First-principles data

[r2SCAN linear response] BaRu2O6 (P-31m), transition: Néel: mean-field Néel temperature by linear response = 922 K, Curie-Weiss temperature by linear response = -927 K, magnon bandwidth by linear response = 202 meV, magnon speed by linear response = 71.4 km/s
[r2SCAN linear response, mean field] La3PrFe4O12 (Pm): mean-field Néel temperature by linear response = 897 K
[PBE+U linear response, mean field] VReCl6 (R3), transition: Néel: mean-field Néel temperature by linear response = 360 K
[PBE+U linear response, mean field] Na2MnIrO6 (R3), transition: Néel: mean-field Néel temperature by linear response = 495 K
[r2SCAN linear response, mean field] NiSe (P6_3/mmc): mean-field Néel temperature by linear response = 722 K
[r2SCAN linear response, mean field] quadruple perovskite TmCu3Fe4O12 (Im-3): mean-field Néel temperature by linear response = 853 K
[r2SCAN linear response, mean field] KMn4Sb3 (P4/mmm), transition: Néel: mean-field Néel temperature by linear response = 695 K
[r2SCAN linear response, mean field] CoRh2Se4 (Fd-3m): mean-field Néel temperature by linear response = 366 K
[r2SCAN linear response] CuNi2O3 (Cmcm), transition: Néel: mean-field Néel temperature by linear response = 464 K, Curie-Weiss temperature by linear response = -333 K, magnon bandwidth by linear response = 255 meV, magnon speed by linear response = 59.7 km/s
[r2SCAN linear response, mean field] TlFeO2 (R32): mean-field Néel temperature by linear response = 1519 K
[r2SCAN linear response, mean field] K2CoPdF6 (P4/mmm): mean-field Néel temperature by linear response = 875 K
[r2SCAN linear response, mean field] KRuF6 (R-3m): mean-field Néel temperature by linear response = 10 K
[r2SCAN linear response] Cs2HgPdF6 (Fm-3m), transition: Néel: mean-field Néel temperature by linear response = 117 K, Curie-Weiss temperature by linear response = -265 K
[r2SCAN linear response] RbCoO2 (I-42d), transition: Néel: mean-field Néel temperature by linear response = 1247 K, Curie-Weiss temperature by linear response = -1179 K, magnon bandwidth by linear response = 194 meV, magnon speed by linear response = 59.4 km/s
[r2SCAN linear response, mean field] PbOs2O6 (P-31m), transition: Néel: mean-field Néel temperature by linear response = 946 K
[r2SCAN linear response, mean field] KFeF5 (P4/mmm): mean-field Néel temperature by linear response = 366 K
[r2SCAN linear response, mean field] CaVHO2 (P4/mmm): mean-field Néel temperature by linear response = 818 K
[PBE+U linear response, mean field] TlCoBr3 (R-3c), transition: Néel: mean-field Néel temperature by linear response = 251 K
[r2SCAN linear response, mean field] CsCoFeTe3 (Ama2): mean-field Néel temperature by linear response = 1247 K
[r2SCAN linear response, mean field] MnTe (Pnma): mean-field Néel temperature by linear response = 564 K
[r2SCAN linear response, mean field] Rb2MnCl5 (P4/mmm), transition: Néel: mean-field Néel temperature by linear response = 251 K
[r2SCAN linear response, mean field] RbCoAlAs2 (P4_2/mmc): mean-field Néel temperature by linear response = 399 K
[r2SCAN linear response, mean field] CoF3 (P4/mbm): mean-field Néel temperature by linear response = 744 K
[PBE+U linear response, mean field] rock salt CoO, transition: Néel: mean-field Néel temperature by linear response = 305 K